{"compound": "Ga5InP6", "space_group": "#25", "method": "DFT (PBEsol)", "min. optical phonon freq. at Γ (imag. as negative) [cm⁻¹]": 61.39, "average electronic part of the relative permittivity": 10.82, "mean κ_lat (T = 300 K) [W m⁻¹ K⁻¹]": 43.59, "orientation-averaged phonon thermal conductivity at 300 K for isotopically pure material [W m⁻¹ K⁻¹]": 45.76, "orientationally averaged refractive index in the long-wavelength limit": 3.289}
{"compound": "Al4NAs2Sb", "space_group": "I-4", "method": "r2SCAN meta-GGA", "min. optical phonon freq. at Γ (imag. as negative) [cm⁻¹]": 111.5, "mean κ_lat (T = 300 K) [W m⁻¹ K⁻¹]": 26.00, "κ_lat ⊥ c at 300 K [W m⁻¹ K⁻¹]": 26.51, "κ_L along the c axis at 300 K [W m⁻¹ K⁻¹]": 25.00, "orientation-averaged phonon thermal conductivity at 300 K for isotopically pure material [W m⁻¹ K⁻¹]": 26.38}